First-principles data

PtSn2S4Se2 (No. 12) was studied in r²SCAN+D3(BJ), where its me* equals 0.36 m_e. Pt4S3Se3Te2 (No. 6) was studied in DFT (PBEsol), where its E_form equals -0.4 eV per atom. Within vdW-DF-cx, a two-dimensional (2D) nanosheet of SnO (No. 57) (layer count 2) is found to have a conduction band minimum below the vacuum level of 3.0 eV. As measured, SnO (P4/nmm) has an electron affinity of 3.8 eV (printed film about 4 nm thick, UPS). Within HSE06@PBE, an Ag-for-Zn substitution (site 2 of 2) in ordered Mg0.5Zn0.5O (No. 12) (1-in-9 replacement) is found to have a calculated width of the largest electronic gap close to EF of 1.726 eV, a calculated energy gap between occupied and unoccupied states of 1.192 eV, a total spin moment per cell of 1 μ_B and a maximum site-projected spin moment of 0.370 μ_B. In the lab, Mg0.5Zn0.5O (alloy) shows a band gap of 4.5 eV (film).